Calculated properties

Task: estimate the a fit to the RPA's screening (on r2SCAN's bands) result for BaAu$_{2}$O$_{4}$ [I4$_{1}$/a, No. 88].
Answer: inverse range of the screening 1.36 Å⁻¹

Q: What does r2SCAN give for DyPtAl [Pnma]?
A: The bulk modulus is 124 GPa.

Task: estimate the r2SCAN result for BaNiSi [P2$_{1}$/c, No. 14].
Answer: formation energy -0.52 eV per atom

Q: What does r2SCAN+rVV10 give for CeMgGa$_{3}$ [I$\bar{4}$m2, No. 119]?
A: The shear modulus is 41 GPa and the Young's modulus is 103 GPa.